| Crystal | Symmetry | Case | Functional | Remark | Surface formation energy [J/m^2] | measured |
|---|---|---|---|---|---|---|
| PbSe (lead selenide) | P6_3/mmc, #194 | (10-10) face, 7.3 Å film | r2SCAN+rVV10 | - | 0.40 | - |
| Ti3Co2 | P4/mmm | (110) surface, 6.2 Å film | r²SCAN | doubtful | 2.16 | - |
| Sn6SSe5(010) surface | C2/m, #12 | 12.6 Å film | GGA-PBEsol | - | 0.33 | - |
| Ir5Rh4(001) surface | Immm, #71 | 17.1 Å film | r²SCAN | - | 3.04 | - |
| TaIr3(0001) surface | R-3m, #166 | 17.8 Å film | rev-vdW-DF2 | doubtful: it includes the strain energy of another functional's geometry | 2.99 | - |
| AuCu4(110) surface | I4/m, #87 | 16.5 Å film | r2SCAN+SOC | doubtful: it includes the strain energy of another functional's geometry | 1.70 | Cu0.8Au0.2 (alloy): mean surface energy 1.16 J/m² (1123 K) |
| Al2BP2As(11-20) surface | P3m1, #156 | 5.5 Å film | GGA-PBEsol | - | 0.97 | - |
| Cu2CdSiSe3Te(010) surface | Cm, #8 | 12.3 Å film | r²SCAN | - | 0.49 | - |
| Au4Cu2Zn3 | C2/m | (010) surface, 7.6 Å film | HISS | doubtful: it includes the strain energy of another functional's geometry | 1.22 | - |
| Ca5Ag(101) surface | P4/mmm, #123 | 11.0 Å film | r2SCAN+SOC | doubtful: it includes the strain energy of another functional's geometry | 0.64 | - |
| HfTiNi2Si2(11-20) surface | R3m, #160 | 9.9 Å film | GGA-PBEsol | - | 2.56 | - |
| Cs2SbOF5(100) surface | I4mm, #107 | 9.5 Å film | HISS | doubtful: it includes the strain energy of another functional's geometry | 0.11 | - |
| NiBiSe | P213 | (001) surface, 9.2 Å film | HSE06 | doubtful: it includes the strain energy of another functional's geometry | 0.44 | - |
| Cu4ZnAl(010) surface | C2/m, #12 | 5.2 Å film | MACE-MPA-0 (machine-learned potential) | - | 1.43 | - |
| Cr3NAs(100) surface | I4/mcm, #140 | 7.9 Å film | SevenNet-0 (machine-learned potential) | - | 1.56 | - |
| CaMg2Rh(010) surface | Pnma, #62 | 7.8 Å film | HSE06 | doubtful: it includes the strain energy of another functional's geometry | 0.83 | - |
| Ru3Ir2Co | P-3m1 | (10-10) surface, 9.2 Å film | r²SCAN | - | 2.92 | - |
| carbon nitride imide (HC2N3) | - | (110) face, 3.9 Å film | r2SCAN+D3(BJ)-ATM | - | 0.43 | - |
| Ta3W2Mo(11-20) surface | P3m1, #156 | 6.8 Å film | GGA-PBEsol | - | 3.10 | - |
| InSb2Se(010) surface | P-1, #2 | 13.9 Å film | r²SCAN | - | 0.05 | - |
| MgSc4Al5(110) surface | P4/mmm, #123 | 8.9 Å film | GGA-PBEsol | - | 1.24 | - |
| AlB2-type gadolinium diboride(11-20) surface | - | 6.5 Å film | GGA-PBEsol | - | 2.02 | - |
| Fe6CoPd5 | Immm | (001) surface, 11.2 Å film | PET-OMat-S (machine-learned potential) | - | 1.74 | - |
| SrPtAuAl5(100) surface | Imm2, #44 | 10.3 Å film | r2SCAN+D3(BJ)-ATM | - | 1.39 | - |
| MgZrN2(100) surface | Pnma, #62 | 9.6 Å film | optB86b-vdW | doubtful: it includes the strain energy of another functional's geometry | 1.63 | - |
| TiMo8(100) surface | C2/m, #12 | 6.0 Å film | PET-OMat-S (machine-learned potential) | - | 3.00 | - |
| Ti5NbIr6(010) surface | Immm, #71 | 10.5 Å film | MACE-MPA-0 (machine-learned potential) | - | 2.76 | - |
| BaRu2O6 | P-31m | (11-20) surface, 5.3 Å film | GGA-PBEsol | - | 0.63 | - |
| SrSn2Te3(110) surface | Pmc2_1, #26 | 4.0 Å film | GGA-PBEsol | - | 0.29 | - |
| BaMg2Au(001) surface | Cmcm, #63 | 4.2 Å film | BEEF-vdW | doubtful: it includes the strain energy of another functional's geometry | 0.64 | - |
| Sc2TiO5(001) surface | Cmcm, #63 | 20.0 Å film | vdW-DF3-opt1 | doubtful: it includes the strain energy of another functional's geometry | 1.25 | - |
| Ti2AgAl3(010) surface | Cmmm, #65 | 6.2 Å film | GGA-PBEsol | - | 2.05 | - |